{"formula": "Cs3GdS6", "sg": "R32", "xc": "GGA-PBE", "maximum on-site magnetic moment [μB]": 6.86, "μ_0M_s [T]": 0.20, "FM stabilisation energy against the most favourable competing order [meV per magnetic atom]": 0.0}
{"formula": "Fe1 Ge4 Mn3 U2", "sg": "P4/nmm", "xc": "r²SCAN", "volume [Å³ per atom]": 18.1}
{"formula": "Au5 Ca1 Si1", "sg": "P4/mmm", "xc": "r²SCAN", "shear modulus G [GPa]": 9, "elastic modulus [GPa]": 26}
{"formula": "As1 Cs1 O6 S1", "sg": "Cmcm", "xc": "r²SCAN+rVV10", "calculated density [g/cc]": 3.87, "formation energy with respect to competing phases [meV atom⁻¹]": -4, "E_coh [eV per atom]": 4.30}
{"formula": "Cl1 K3 Se2", "sg": "P6̄2m", "xc": "HSEsol", "calculated E_g (direct) [eV]": 1.91, "calculated density [g/cc]": 2.55, "formation energy with respect to competing phases [meV atom⁻¹]": 68}
{"formula": "Br1 Pt1 S1", "sg": "C2/m", "xc": "HSE06+D3", "ΔH_f [eV per atom]": -0.33}
{"formula": "U2Pt5In4", "sg": "P-3m1", "case": "no spin", "xc": "r²SCAN", "ΔH_f [eV per atom]": -0.53}
{"formula": "Br2 H1 Lu1", "sg": "R3m", "xc": "vdW-DF-cx", "calculated density [g/cc]": 6.70}
{"formula": "Cd3 Cs1 Lu1 Te5", "sg": "R3m", "xc": "r²SCAN", "calculated density [g/cc]": 5.78, "E_coh [eV per atom]": 2.90}
{"formula": "LaCoO3", "sg": "Imma", "xc": "r²SCAN+U", "current spin polarization along the optimal direction [%]": 0.0, "largest altermagnetic splitting between spin-up and spin-down bands [eV]": 0.00, "average altermagnetic (AM) splitting of opposite-spin bands [eV]": 0.000}
{"formula": "Au8 Rb3 Sn6", "sg": "C2/m", "xc": "r²SCAN", "net magnetic moment μ [Bohr magnetons per atom]": 0.00}
{"formula": "scheelite-type lutetium orthovanadate", "sg": "I4₁/a", "xc": "GGA-PBE", "ΔH_f [eV per atom]": -2.94}
{"formula": "CsSnBr2Cl", "sg": "Pnma", "xc": "r²SCAN+rVV10", "net magnetic moment μ [Bohr magnetons per atom]": 0.00}
{"formula": "B4 Li1 Rh4 Y1", "sg": "F222", "xc": "r²SCAN", "ΔH_f [eV per atom]": -0.61}
{"formula": "Eu2CuBe3Ge4", "sg": "P-4m2", "xc": "GGA-PBE", "volume [Å³ per atom]": 16.8}
{"formula": "Co1 Cr1 F6 Na1", "sg": "Pc", "xc": "GGA-PBE", "ΔH_f [eV per atom]": -2.37}
{"formula": "Eu1 Li5 S4", "sg": "R3̄m", "xc": "r²SCAN", "calculated density [g/cc]": 2.81, "formation energy with respect to competing phases [meV atom⁻¹]": 78, "E_coh [eV per atom]": 3.76, "D(E_F) [per eV per atom]": 0.18}
{"formula": "Cr1 Li1 O4 Rb1", "sg": "P6₃", "xc": "r²SCAN+rVV10", "shear modulus G [GPa]": 16, "elastic modulus [GPa]": 43}
{"formula": "Ca1 N2 Sn1", "sg": "I4₁/amd", "xc": "r²SCAN", "ΔH_f [eV per atom]": -0.51}
{"formula": "C6 Pt1 Te2", "sg": "P3̄m1", "xc": "r²SCAN+rVV10", "volume [Å³ per atom]": 16.5}
{"formula": "chalcopyrite lithium indium diselenide", "xc": "GGA-PBE", "calculated density [g/cc]": 4.29, "formation energy with respect to competing phases [meV atom⁻¹]": -72, "E_coh [eV per atom]": 3.17, "measured": "LiInSe2 (orthorhombic, Pna21): density = 4.47 g/cm³"}
{"formula": "Mo1 Nb1 O6 Sr2", "sg": "I4/m", "xc": "r²SCAN+U", "net magnetic moment μ [Bohr magnetons per atom]": 0.00}
{"formula": "Heusler Co₂VSn", "xc": "GGA-PBEsol", "ΔH_f [eV per atom]": -0.10}
{"formula": "Ag1 Cs2 F6 Ni1", "sg": "Cmcm", "xc": "r²SCAN+U", "maximum on-site magnetic moment [μB]": 1.66, "μ_0M_s [T]": 0.00, "FM stabilisation energy against the most favourable competing order [meV per magnetic atom]": -100}